MoCl5 adsorbed on bare Co(0001) (coverage 1.19 per nm², intact) was studied in r2SCAN+rVV10 (remark: at best metastable, as a reacted form is lower in r2SCAN+rVV10), where its d_min(Mo_ads-Co_surf) equals 2.57 Å, its d_min(Cl_ads-Co_surf) equals 2.33 Å and its maximum adsorption-induced Mo–Cl bond length change equals 0.337 Å.